First-principles data

substitutional La on the Ta site in amorphous Ta50N32O18 (site average) was studied in RPBE on r2SCAN geometries (remark: not checked against measurements; a learned potential made the glass; only 2 sites gave a value; sites were chosen for an easy hop of the host's atom), where its jump barrier into an adjacent tantalum vacancy equals 0.65 eV.

Within HSE06 ΔSCF on r2SCAN+rVV10 geometries, a Cl atom (bonded to Si; accepting 2 H bonds from O; Cl-Si 2.25 Å) of intact adsorbed SiH2Cl2 on MgO with a hydroxylated (111) face carrying bridging OH at an areal density of 13.1 nm⁻² (surface concentration Γ = 1.09 nm⁻²) (remark: its lab check passed, but had no case like this; at best metastable, as a reacted form is lower; a bond of the surface opens) is found to have a Cl 2p3/2 binding energy (referenced to the vacuum level of the adsorbate-free surface, calibrated to one measured line) of 201.49 eV.

A Ga atom (bonded to 4 O; 3.61 Å from the defect) at an O vacancy (charge +2; the missing O was bonded to 4 Ga; nearest metals Ga at 2.0 Å, Ga at 2.1 Å, Ga at 2.3 Å, Ga at 2.4 Å and Ga at 3.6 Å) in amorphous Ga-Zn oxide (Ga:Zn = 5:1) was studied in r2SCAN (remark: such values missed their lab check; a learned potential made the glass; the sign means little, as η is near 1), where its ⁷¹Ga quadrupole coupling constant (C_Q) equals 18.8 MHz and its ηQ equals 1.

Within rev-vdW-DF2, Ti(cyclo[CCHCHCHCHCH]) adsorbed on Si/Ti-terminated C54-TiSi2(131) (axes a < b < c) (remark: this method missed its lab check) is found to have an energy of formation from Ti(s), CH4(g) and H2(g) of 4.78 eV.